Simulation summary

a-InGaZnO4 (low density, 4.75 g/cc), In atom (bonded to 5 O; 4.00 Å from the defect) at interstitial H (charge -1; as a hydroxyl; nearest metals Zn at 2.4 Å, In at 2.6 Å, In at 2.6 Å, In at 2.9 Å and Zn at 3.2 Å) by r2SCAN (remark: such values missed their lab check, which had only other elements; a learned potential made the glass; it may ionize in a larger cell; metals trap two of the electrons, and in HSE06 such forms are almost never as stable as charge +1) => C_Q(¹¹⁵In) 151 MHz, EFG tensor asymmetry 0.53